DFT results

Crystal  Case  Method  Remark  Result
dissociation of adsorbed CH₂CH into adsorbed C₂H₂ and H on the Al/Sc-terminated Al₃Sc(111) surface  -  r2SCAN+rVV10//rev-vdW-DF2  not checked against measurements  ΔE_r (each adsorbed species calculated separately) -0.30 eV
W(CH₃)₂* + H* -> W(CH₃)* + CH₄* on W (110)  -  r2SCAN+rVV10//rev-vdW-DF2  this method puts whole depositions too far uphill  ΔE_r (each adsorbed species calculated separately) 1.39 eV
otherwise H-covered Si(001)-2×1, with its top three layers of Ge  reaction Cl* + H* → HCl(g) (recombinative desorption) at the two atoms of one dimer (Ge-Cl and Ge-H), surface supercell of 2.36 nm²  RPBE//r2SCAN+rVV10  not checked against measurements  reaction energy ΔE_r to the isolated products 1.38 eV; reaction energy to the adsorbed products, before desorption 1.41 eV; desorption energy of the volatile product -0.03 eV
the reaction IrF6* + Si* → IrF5* + SiF* on Si-terminated IrSi(011) (axes b < a < c)  -  RPBE//rev-vdW-DF2  this method puts whole depositions too far uphill  ΔE_r (each adsorbed species calculated separately) -2.14 eV
reaction Mo(PhEt)* → Mo(cyclo[C(CHCH3)CHCHCHCHCH])* + H* on Mo(321)  PhEt: ethylbenzene  RPBE//rev-vdW-DF2  this method puts whole depositions too far uphill  ΔE_r (each adsorbed species calculated separately) -0.88 eV
COOH* → CO₂* + H* on Ir(111)  -  optB88-vdW//rev-vdW-DF2  not checked against measurements  ΔE_r (each adsorbed species calculated separately) 0.20 eV
amorphous SiO₂ with a methylated surface, used as a model of SiOCH, having 2.8 Si-CH₃ and 1.4 OH per square nanometer  reaction O-H* + CoCp2 → O-Co(C5H5)* + CpH (CoCp2 = bis(cyclopentadienyl)cobalt) at a full inhibitor layer of (dimethylamino)trimethylsilane (bound by SiMe3(NMe2) + H* → SiC3H9* + C2H7N; 0.7 per nm²), supercell area of 1.45 nm²  HSE06-D3(BJ)//r2SCAN+rVV10  not checked against measurements; its electronic state is in doubt; one patch of a glass that a learned potential made; the slab may have a lower form  E(separated products) − E(separated reactants) 1.28 eV
the reaction CCHCHCHC(C)CHC* → CCHC(C)CHCHCC* + H* on Ru(0001) precovered with 3.9 O per nm²  1.02 nm² cell  r2SCAN+rVV10//rev-vdW-DF2  not checked against measurements; the layer rearranges into a higher form than its reference, and a lower one may exist  ΔE_r (each adsorbed species calculated separately) 0.95 eV
Ni(CH₃NC(CH₃)NCH₂)* → Ni* + CH₃NC(CH₃)NCH₂* on Ni(111)  -  optB88-vdW//rev-vdW-DF2  this method puts whole depositions too far uphill  ΔE_r (each adsorbed species calculated separately) 0.13 eV
hydroxylated monoclinic-phase HfO₂ (-111), OH site density 2.3 per nm² terminal plus 2.3 per nm² bridging  reaction O-H* + O-Hf(MeCp)2(OMe)* → (O)2Hf(MeCp)2* + MeOH (later ligand exchange; following O-H* + Hf(MeCp)2Me(OMe) → O-Hf(MeCp)2(OMe)* + CH4; the grafted Hf is bonded to one O of the surface), surface supercell of 1.31 nm²  r2SCAN+rVV10  not checked against measurements  best-site reaction energy, products separated 1.69 eV
bare (111) face of copper  reaction [CH3S]* + HfCl4 → Cl* + [CH3S]HfCl3 at a full inhibitor layer of methanethiol (bound by MeSH → CH3S* + ½ H2; 6.1 per nm²), supercell area of 1.48 nm²  r2SCAN+rVV10  not checked against measurements; the separated products may be too high  E(separated products) − E(separated reactants) 0.80 eV
CH₃NHCH(ads) → CH₃NHC(ads) + H(ads) on Si-terminated RhSi(011) (MnP type, axes b < a < c)  -  RPBE//rev-vdW-DF2  not checked against measurements  ΔE_r (each adsorbed species calculated separately) 0.63 eV